First-principles data

Crystal & Symmetry & System & Functional & Calculated E$_{gap}$ [eV] & observed \\
\hline
weberite-type TaLa$_{3}$O$_{7}$ & No. 63 & +1% uniaxial strain along [100] & GGA-PBEsol & 3.4 & unstrained TaLa3O7 (orthorhombic weberite, Cmcm): band gap 4.6 eV \\
Ga$_{2}$NP & No. 8 & - & HSE06+D3(BJ) & 0.0 & - \\
HgSr$_{2}$O$_{2}$Cl$_{2}$ & No. 12 & - & GW (G0W0@PBE) & 5.3 & - \\
GaZn$_{3}$O$_{4}$ & No. 121 & - & r2SCAN+rVV10 & 0.0 & - \\